formula & case & method & remark & G$_{rel}$ of the reactant complex (RC) at 25 °C, with the infinitely separated reactants set to zero [kJ/mol] & first transition-state free energy referenced to the reactants at infinite separation (silicon–oxygen bond formation, 25 °C) [kJ/mol] & Gibbs energy of the addition intermediate at 25 °C measured from the isolated reactants [kJ/mol] & relative Gibbs energy of TS2 (Si-O cleavage and H transfer, 25 °C, separated reactants = 0) [kJ/mol] & relative Gibbs energy of the post-reaction complex (25 °C, separated reactants as zero) [kJ/mol] \\
\hline
reaction of the H$_{2}$PO$_{4}$⁻ anion with Si(OSiH$_{3}$)(OH)$_{2}$–OSiH$_{3}$ (model compound for SiO$_{2}$) that cleaves the Si–O linkage in water & extra explicit waters: 3, etchant: 1 M, mechanism: associative & LC-ωPBE-D3(BJ)/SMD//B3LYP-D4 & this method missed its lab check & 12.2 & 47.4 & 35.6 & 53.9 & 9.1 \\